First-principles data

Within MACE-MPA-0 (machine-learned potential), trigonal Cd5ZnS5Te [No. 156] is found to have a shear modulus (Hill average) of 14.41 GPa, a Young's modulus (Hill average) of 39.19 GPa, an elastic constant C11 of 62.77 GPa, an elastic constant C12 of 37.36 GPa, an elastic constant C13 of 33.86 GPa and an elastic constant C33 of 87.71 GPa.
Within PET-OMat-S+D3(BJ) (machine-learned potential), hexagonal InSe [No. 186] is found to have a shear modulus (Hill average) of 14.13 GPa, a Young's modulus (Hill average) of 36.26 GPa, an elastic constant C11 of 61.59 GPa, an elastic constant C12 of 23.25 GPa, an elastic constant C13 of 13.49 GPa and an elastic constant C33 of 37.72 GPa.
MoRh3Al2 [P4/mmm] was studied in MACE-MPA-0 (machine-learned potential), where its shear modulus (Hill average) equals 120.1 GPa, its Young's modulus (Hill average) equals 306.6 GPa, its elastic constant C11 equals 407.4 GPa, its elastic constant C12 equals 128.1 GPa, its elastic constant C13 equals 167.0 GPa and its elastic constant C33 equals 324.6 GPa.
cubic Co2CuSn [No. 225] was studied in SevenNet-0 (machine-learned potential), where its shear modulus (Hill average) equals 27.70 GPa, its Young's modulus (Hill average) equals 78.98 GPa, its elastic constant C11 equals 186.1 GPa, its elastic constant C12 equals 172.0 GPa, its elastic constant C44 equals 62.44 GPa and its Poisson's ratio (Hill average) equals 0.425.
Ta2Nb2Ru5Co [P-1] was studied in PET-OMat-S (machine-learned potential), where its shear modulus (Hill average) equals 95.08 GPa, its Young's modulus (Hill average) equals 252.2 GPa, its highest zone-centre vibration of the computed cell equals 257.4 cm⁻¹, its energy relative to the Cm order with 80% unlike pairs equals -0.002 meV/atom, its Poisson's ratio (Hill average) equals 0.326 and its longitudinal speed of sound in a polycrystal equals 5.530 km/s.
Within PBEsol, tetragonal GaAsS4 [No. 82] (at the lattice parameters of InAsS4) is found to have a shear modulus (Hill average) of 11.64 GPa, a Young's modulus (Hill average) of 27.03 GPa, an elastic constant C11 of 26.90 GPa, an elastic constant C12 of -3.45 GPa and an elastic constant C13 of 13.58 GPa.
hexagonal Hf3RhFe2Al3 [No. 189] was studied in MACE-MPA-0 (machine-learned potential), where its shear modulus (Hill average) equals 54.08 GPa, its Young's modulus (Hill average) equals 142.4 GPa, its elastic constant C11 equals 197.6 GPa, its elastic constant C12 equals 86.26 GPa, its elastic constant C13 equals 114.5 GPa and its elastic constant C33 equals 146.4 GPa.
Within HSE06, tetragonal LaSr3Pd [No. 107] is found to have a shear modulus (Hill average) of 10.65 GPa, a Young's modulus (Hill average) of 26.53 GPa, an elastic constant C11 of 34.44 GPa, an elastic constant C12 of 12.29 GPa, an elastic constant C13 of 9.83 GPa and an elastic constant C33 of 25.51 GPa.
Within MACE-MPA-0 (machine-learned potential), orthorhombic CrCu2 [No. 62] (remark: not the ground state) is found to have a shear modulus (Hill average) of 43.22 GPa, a Young's modulus (Hill average) of 114.2 GPa, a Poisson's ratio (Hill average) of 0.321, a longitudinal speed of sound in a polycrystal of 4.610 km/s, a transverse speed of sound in a polycrystal of 2.368 km/s and an elastic Debye temperature of 337.0 K.
rhombohedral Zn2GaBiO6 [No. 146] was studied in PBEsol, where its shear modulus (Hill average) equals 66.61 GPa, its Young's modulus (Hill average) equals 177.0 GPa, its elastic constant C11 equals 293.6 GPa, its elastic constant C12 equals 146.3 GPa and its elastic constant C13 equals 112.7 GPa.
monoclinic V2Ta3Si4 [No. 14] was studied in PET-OMat-S (machine-learned potential), where its shear modulus (Hill average) equals 111.2 GPa, its Young's modulus (Hill average) equals 279.0 GPa, its Poisson's ratio (Hill average) equals 0.255, its longitudinal speed of sound in a polycrystal equals 5.967 km/s, its transverse speed of sound in a polycrystal equals 3.422 km/s and its elastic Debye temperature equals 461.9 K.
Within MACE-MPA-0 (machine-learned potential), trigonal Ti3PdPt2Si3 [No. 156] is found to have a shear modulus (Hill average) of 29.58 GPa, a Young's modulus (Hill average) of 82.15 GPa, an elastic constant C11 of 169.9 GPa, an elastic constant C12 of 104.2 GPa, an elastic constant C13 of 99.96 GPa and an elastic constant C33 of 158.6 GPa.